Simulation summary

Crystal; System; Theory; Remark; 0 K thermochemical limit for the reaction [eV]
the gas-phase ion-pair formation e⁻ + ScCl2(OEt) → ScCl2⁻ + OEt⁺ (rearranged) + e⁻; -; ωB97M-V//ωB97X-D3(BJ); "not checked against measurements; unsure, as CCSD(T) disagrees"; 9.67
gas-phase ion-pair formation e⁻ + Hdmap → dmap⁺ (rearranged) + H⁻ + e⁻; parent molecule: 1-dimethylamino-2-propanol, dmap: 1-dimethylamino-2-propoxyl radical; B2GP-PLYP-D3(BJ)//ωB97X-D3(BJ); not checked against measurements; 8.59
gas-phase dissociative ionization e⁻ + RuCpH(CO) → RuH(CO)⁺ + Cp + 2 e⁻; -; PBE0-D3(BJ)//ωB97X-D3(BJ); not checked against measurements; 11.67
the gas-phase dissociative ionization e⁻ + Ni(O2CH)2 → Ni(O2CH) + O2CH⁺ (rearranged) + 2 e⁻; -; PBE0-D3(BJ)//ωB97X-D3(BJ); "not checked against measurements; a ground state's spin is unsure"; 11.74
gas-phase DEA reaction (CF3)2CHOH + e⁻ → (CF3)2COH⁻ + H; parent molecule: hexafluoroisopropanol; B2GP-PLYP-D3(BJ)//ωB97X-D3(BJ); not checked against measurements; 1.95
gas-phase dissociative electron attachment e⁻ + GeMe3(OPh) → GeMe2(OPh) + CH3⁻; -; r²SCAN-D4//ωB97X-D3(BJ); not checked against measurements; 3.24
reaction RuF(NH2)(g) + e⁻ → RuF⁺(g) + NH2⁻(g) + e⁻; -; B2GP-PLYP-D3(BJ)//ωB97X-D3(BJ); not checked against measurements; 10.93
dissociation of an isolated Nb(O)H2 molecule into NbH2 and O⁻ upon capture of a free electron; -; ωB97M-V//ωB97X-D3(BJ); "not checked against measurements; unsure, as CCSD(T) disagrees"; 6.18